DFT results

r2SCAN gives HgPb3Te4 (P4/mmm, No. 123) an E_f of -0.36 eV per atom. r2SCAN gives BNZr3 (R32, No. 155) a room-temperature resistivity of 122.4 μΩ-cm.